Simulation summary

tetragonal CaFCl in P4/nmm, (001) biaxial strain, ε∥ = +1.5%, ε⊥ = 0
functional: optB88-vdW
energy relative to the unstrained cell: 3.400 meV/atom
mean in-plane stress, positive in tension: 1.994 GPa

tetragonal TlAlSb2 in P-4m2
functional: DFT (PBEsol)
lowest optical phonon at the zone centre (negative if imaginary): 34.48 cm⁻¹

orthorhombic Pb2InNbO6 in Amm2, (100)-plane biaxial strain: +2%
functional: SevenNet-0 (machine-learned potential)
energy relative to the unstrained cell: 3.030 meV/atom
mean in-plane stress, positive in tension: 1.493 GPa

trigonal InAlCO in P3m1, (0001)-plane biaxial strain: +2.4%
functional: PET-OMAD-S (machine-learned potential)
volume: 14.0 Å³/atom

trigonal Cu2CdSnO4 in P-3m1, [1-100], [11-20] shear strain component = +2.4%
functional: DFT (PBEsol)
mean distance to the nearest neighbour: 1.897 Å
shortest distance from O to its first shell of neighbours: 1.753 Å
longest distance from O to its first shell of neighbours: 1.850 Å

alpha-quartz SiO2 in P3_221, (0001)-plane biaxial strain: +2.4%
functional: Tersoff (force field)
energy relative to the unstrained cell: 5.173 meV/atom
mean in-plane stress, positive in tension: 2.517 GPa

orthorhombic TiAl3 in Pmm2
functional: DFT (PBEsol)
bulk modulus: 104 GPa
experimental value: TiAl3 (tI8, I4/mmm): bulk modulus = 105.6 GPa (polycrystal, average of single-crystal constants)

Li2NbBiO6 in R3, -0.5% biaxial strain in the (0001) plane
functional: HSE06@PBE
calculated band gap: 2.97 eV